Simulation summary

derived from a search for surface states (r2SCAN) predicts that Bi2Mg4O9 in P-3c1 (remark: may differ on a face or cut of like energy) has a semilocal E_g(surface)/E_g(bulk) of 100 %. derived from a search for surface states (r2SCAN+rVV10) gives LuPrSe3 in Pnma (remark: may differ on a face or cut of like energy; 4f levels left out) a semilocal E_g(surface)/E_g(bulk) of 91 %.